DFT (PBEsol) gives ordered Sc0.5Al0.25In0.25N (space group #25) a calculated minimum direct band gap of 1.433 eV.